Simulation summary

DFT-HSE06 predicts that interstitial H diffusion in wurtzite BeO (path: the lowest for long-range travel within one plane, charge -1) (remark: not checked against measurements) has a barrier height for migration of 1.37 eV, a migration volume ΔVm = ∂Em/∂P of 3.6 Å3, a strain derivative of the migration barrier for biaxial strain in the (001) plane (tensile positive) of 1 meV/%, a (∂Em/∂ε)_min over orientations, uniaxial stress along [100], tension positive of 0 meV/% and an upper limit over orientations of the slope of hopping barrier versus tensile strain, uniaxial loading along [100] of 1 meV/%. DFT-r2SCAN predicts that vacancy-assisted diffusion of substitutional Bi on Si sites in 4H-SiC (path: the lowest for long-range travel within one plane, charge +1) (remark: not checked against measurements) has a barrier height for migration of 6.49 eV. HSE06 on r2SCAN geometries predicts that Cu migration by the interstitial mechanism in WC [P-6m2] (remark: not checked against measurements; a hybrid on so coarse a k-mesh is unreliable in a metal) has an Em in the (001) plane of 4.05 eV. DFT-PBEsol gives the silicon vacancy on the Ru/Si-terminated (211) face of RuSi in the CsCl structure (ideal cut) (remark: the same calculation in r2SCAN missed its lab check on pure metals' adatoms; this ideal face wouldn't be stable in equilibrium) a migration barrier along [011̄] of 1.35 eV, a Q∥ (E_f + Em) for diffusion parallel to [011̄], stoichiometric crystal at 300 °C of 3.34 eV, a migration barrier across [011̄] of 2.46 eV and an E_f + Em, diffusion ⊥ [011̄], stoichiometric, 300 °C of 4.45 eV. r2SCAN+rVV10 predicts that diffusion of the Al self-interstitial in bulk NiAl (remark: the same calculation in r2SCAN missed its lab check; the defect's lowest form includes an antisite, and might come apart) has a migration energy (Em) of 0.38 eV. DFT-PBEsol gives the Cu adatom on Al/Cu-terminated D513 Cu2Al3(10-10) (ideal cut, lowest-energy termination) (remark: the same calculation in r2SCAN missed its lab check on pure metals' adatoms; its lowest form is Cu on Al's site plus Al adatom; a lower form of the defect may exist; this ideal face wouldn't be stable in equilibrium) a migration barrier along [010] of 0.91 eV, a Q∥ (E_f + Em) for diffusion parallel to [010], stoichiometric crystal at 300 °C of 1.24 eV, a migration barrier along [010] relative to the lowest metastable state on the path of 0.49 eV, a migration barrier across [010] of 0.84 eV, an E_f + Em, diffusion ⊥ [010], stoichiometric, 300 °C of 1.17 eV and a barrier height for diffusion across [010] (lowest metastable state on the path taken as zero) of 0.42 eV. RPBE gives vacancy-assisted diffusion of substitutional Co on Ru sites in Ru (path: the lowest for long-range travel) a barrier height for migration of 1.89 eV. rev-vdW-DF2 predicts that diffusion of the Co vacancy in bulk CoSi2 (remark: the same calculation in r2SCAN missed its lab check) has a migration energy (Em) of 2.40 eV. RPBE gives the Hf vacancy on Hf/Si-terminated FeB-type HfSi(110) (ideal cut) (remark: the same calculation in r2SCAN missed its lab check on pure metals' adatoms; a lower path may exist; another, rearranged cut of this plane is lower; this ideal face wouldn't be stable in equilibrium) a migration barrier across [001] of 4.04 eV. optB86b-vdW on r2SCAN geometries gives interstitial Cu diffusion in tetragonal TiTaN₂ [I4₁/amd] (an ordered alloy) (remark: not checked against measurements) a migration energy along [100] of 0.74 eV, an Em (3D) of 0.82 eV and a solution energy at the highest saddle point, relative to bulk Cu of 8.22 eV. DFT-PBEsol predicts that diffusion of the Al vacancy along the Σ5 (310)[001] symmetric tilt grain boundary in CsCl-type IrAl (remark: not checked against measurements) has a migration barrier along [001] of 1.01 eV, a migration barrier along [13̄0] of 3.49 eV, a lowest-direction migration energy relative to bulk of -1.44 eV and a migration barrier in the easiest direction minus the bulk's, plus the segregation energy of -1.12 eV. DFT-HSE06 gives interstitial Cu diffusion in zircon (ZrSiO₄) (path: the lowest for long-range travel along one line, charge +1) (remark: not checked against measurements) a barrier height for migration of 0.05 eV, a migration volume ΔVm = ∂Em/∂P of 0.3 Å3, a strain derivative of the migration barrier for biaxial strain in the (001) plane (tensile positive) of -12 meV/%, a (∂Em/∂ε)_min over orientations, uniaxial stress along [100], tension positive of -6 meV/% and an upper limit over orientations of the slope of hopping barrier versus tensile strain, uniaxial loading along [100] of -6 meV/%.